* Tl₂PdCl₃Br (space group No. 38): DSH+SOC computed smallest direct gap 3.870 eV
* LiNbOsPb (space group F-43m): WC computed band gap 0.37 eV
* CsH₂PO₃S (space group No. 8): PBEsol+D3(BJ) computed smallest direct gap 4.488 eV
* CaMnBr₆ (space group No. 5): DFT-LDA (remark: doubtful: it includes the strain energy of another functional's geometry) energy of formation -1.49 eV/atom
* Hg₃Sn₂Se₂Te₃ (space group No. 160): WC volume 27.0 Å³/atom
* La₂CuSi (space group No. 38): r2SCAN meta-GGA (remark: doubtful) phonon-limited resistivity at 300 K 177.7 μΩ cm
* SbP₃S₂Se₄ (space group No. 8): rVV10 (remark: doubtful: the gap is so narrow that the bands may be inverted) mean electron mass 0.25 m_e
* zinc-blende InP (space group F-43m): DD-RSH-CAM computed smallest direct gap 1.191 eV; vs experiment: band gap = 1.35 eV (cubic (-43m))
* MgY₂Sc (space group No. 123): DFT (PBEsol) (remark: doubtful: it relaxed to a cell whose proportions differ from the given one's by over 8%) elastic Debye temperature 243.8 K
* NbCu₂ (space group No. 139), on the lattice of NbNi2: r2SCAN meta-GGA lowest optical phonon at the zone centre (negative if imaginary) 206.2 cm⁻¹
* Cs₂HOCl (space group No. 11): HSE06+BSE binding energy of the lowest direct exciton 1.191 eV, energy of the lowest bright exciton 4.110 eV, refractive index at 589 nm with excitons 1.734
* ScGaCu₂O₄ (space group No. 164), 1 + 1 superlattice: r2SCAN meta-GGA lattice thermal conductivity across the c axis at 300 K 14.54 W/(m K)
* CaTlO₆I (space group No. 149): DFT-LDA mean electronic relative permittivity 3.984, long-wavelength refractive index (mean over directions) 1.996
* SrPdBr₆ (space group No. 166): PET-MAD-S 1.6+D3(BJ) (machine-learned potential) (remark: doubtful: it relaxed to a cell whose proportions differ from the given one's by over 8%) elastic constant C44 25.28 GPa, Poisson's ratio (Hill average) 0.283, longitudinal speed of sound in a polycrystal 2.475 km/s, transverse speed of sound in a polycrystal 1.360 km/s, elastic Debye temperature 144.0 K
* ScInCl₄Br₂ (space group No. 5): rVV10 mean electron mass 0.79 m_e
* KPt2Se3 (space group R-3m): r2SCAN meta-GGA computed smallest direct gap 1.112 eV
* Si3GeTe4I4 (space group P1), -2.25% biaxial strain in the (010) plane: vdW-DF-cx computed band gap 0.57 eV
* ZnLaPt (space group No. 129): DFT (PBEsol) (remark: without LO-TO splitting) top optical phonon 172 cm-1
* Mg2Hg3Se3Te2 (space group R3m), +3% biaxial strain in the (0001) plane: HSE06 hybrid DFT energy relative to the unstrained cell 13.29 meV/atom, mean in-plane stress, positive in tension 2.241 GPa
* Sn₂TiS₃Se₃ (space group No. 156), at 0.5 GPa: r2SCAN+rVV10 computed smallest direct gap 0.538 eV
* ZrRuNiZn (space group No. 47): DFT (PBEsol) bulk modulus 182 GPa
* KAgRbIrH6 (space group F-43m): HSE06 hybrid DFT mean electron mass 0.78 m_e
* Pb₂SnS₃ (space group No. 44): DFT-LDA volume 24.1 Å³/atom
* RbHS (space group No. 87), on the lattice of CsHS: HSE06 hybrid DFT computed band gap 4.03 eV